Computed values

At the PET-MAD-S 1.6 (machine-learned potential) level, Ti2HfVSi8 (C222, no. 21) shows an enthalpy of formation of -0.48 eV/atom.

At the r²SCAN level, In4PAs3 (P-43m, no. 215) (-0.8% uniaxial strain along [111]) shows an a-axis lattice constant of 6.048 Å, a D_calc of 5.367 g/cm3, an average nearest-neighbor distance of 2.595 Å, a shortest P–X distance (X in the first shell) of 2.571 Å, a distance from phosphorus to the furthest atom in its first coordination sphere of 2.578 Å and a mean lateral strain ε_lat of 0.186 %.

According to GGA-PBEsol, Ge3NbO8 (P-4m2, no. 115) (on the lattice of Hf3NbO8) has an average nearest-neighbor distance of 1.944 Å and a mean distance d_avg of the 4 nearest atoms from the Ge site of 1.961 Å.

At the LDA level, Zr2CN (R-3m) (+1% biaxial strain in the (0001) plane) shows a near-Fermi-level density of states (DOS, window half-width ≈ 0.2 eV) of 0.258 states/eV per atom and a mean Fermi velocity ⟨vF⟩ of 8.041 10⁵ m/s.

At the GGA-PBEsol level, Mg3Pt3As4 (P-43m, no. 215) shows a D_calc of 7.637 g/cm3, an average nearest-neighbor distance of 2.542 Å, an a-axis lattice constant of 5.927 Å and a mean distance d_avg of the 4 nearest atoms from the Pt site of 2.453 Å.

At the LAK level, WVSe4 (P-6m2) (-2.25% uniaxial strain along [1-100], other dimensions held) shows a near-Fermi-level density of states (DOS, window half-width ≈ 0.2 eV) of 0.092 states/eV per atom, a spin polarisation in the vicinity of the Fermi level of -40.42 % and a maximum spin magnetic moment on a single atom of 1.081 μ_B.

At the PET-OMat-S (machine-learned potential) level, Mn2PtPd (Pmmm, no. 47) (remark: doubtful: it relaxed to a cell whose proportions differ from the given one's by over 8%) shows an atomic volume of 15.1 Å³ per atom.

According to LDA, BN (Fm-3m) has a B0 of 416 GPa. Measurements on BN (c-BN, F-43m) find a bulk modulus of 377 GPa.

According to PET-OMAD-S (machine-learned potential), InGa2SbBi2 (P3m1) (+0.75% biaxial strain in the (0001) plane) has an E(ε) − E(0) of 0.905 meV/atom and a mean in-plane stress (negative in compression) of 0.587 GPa.

At the MACE-MPA-0 (machine-learned potential) level, InGa4P4Sb (R3m, no. 160) shows an enthalpy of formation of -0.29 eV/atom.

According to GGA-PBE, RuAl2 (I4/mmm, no. 139) (-1.5% uniaxial strain along [100]) has a lowest q = 0 optical phonon frequency ν_opt (minus sign if imaginary) of 246.0 cm⁻¹.

At the GGA-PBEsol level, Al2Ga2P2AsSb (Cm, no. 8) (-1.5% biaxial strain in the (100) plane, other dimensions held) shows a hole eff. mass (directional harmonic avg.) of 0.199 m_0, an E(ε) − E(0) of 6.071 meV/atom and a mean in-plane stress (negative in compression) of -2.824 GPa.

According to PBEsol+D3, Al3PAs2 (P3m1, no. 156) has a hole eff. mass (directional harmonic avg.) of 0.282 m_0.

At the r²SCAN level, NaLaSn2O6 (P4/mmm, no. 123) shows a D_calc of 6.220 g/cm3, an average nearest-neighbor distance of 2.175 Å, an a-axis lattice constant of 4.025 Å, a lattice constant c of 8.162 Å and a mean distance d_avg of the 6 nearest atoms from the Sn site of 2.035 Å.

According to MACE-MPA-0 (machine-learned potential), Ge2SnTiO6 (R3m, no. 160) has a VRH shear modulus G of 23.28 GPa, a Hill-averaged Young's modulus of 63.88 GPa, an elastic stiffness constant C11 of 172.2 GPa, an elastic stiffness constant C12 of 100.9 GPa, an elastic stiffness constant C13 of 38.80 GPa and an elastic stiffness constant C33 of 101.4 GPa.

At the r²SCAN+D4 level, rhombohedral perovskite BiAlO3 (at 2.5 GPa, started as P1) (remark: doubtful: it includes the strain energy of another functional's geometry) shows an enthalpy relative to the R3c phase of -0.020 meV/atom.